First-principles data

Compound  Case  Method  Remark  Segregation energy at the most stable site, relative to the most stable site in bulk Rh (negative = bound) [eV]
fcc Rh Σ7(321)[1̄11] symmetric tilt GB with Ti solute  GB solute coverage = 1.23 atoms nm⁻²  r2SCAN  this method missed its lab check; the solute's site lies off the boundary plane  -0.02